{"compound": "amorphous InGaZnO₄ (a-InGaZnO₄)", "system": "O atom (bonded to 1 In, 1 Ga and 1 Zn; to 2 In and 1 Zn without the defect; 3.65 Å from the defect) at an O vacancy (charge 0; the missing O was bonded to 2 In, 1 Ga and 1 Zn; nearest metals In at 2.0 Å, In at 2.1 Å, Ga at 2.4 Å, Zn at 2.4 Å and In at 3.2 Å)", "method": "r2SCAN meta-GGA", "remark": "such values missed their lab check; a learned potential made the glass; the sign means little, as η is near 1", "oxygen-17 quadrupolar coupling C_Q [MHz]": 5.27, "η (EFG)": 0.92}